a-InGaZnO₄ model prepared by cooling at 3 K/ps, In atom (bonded to 6 O; 2.68 Å from the defect) at interstitial H (charge +1; as a hydroxyl; nearest metals Ga at 2.5 Å, Ga at 2.5 Å, In at 2.7 Å, In at 2.7 Å and In at 3.0 Å) | LAK on r²SCAN geometries (remark: such values missed their lab check, which had only other elements; a learned potential made the glass; the sign means little, as η is near 1) | ¹¹⁵In nuclear quadrupole coupling constant (C_Q) 245 MHz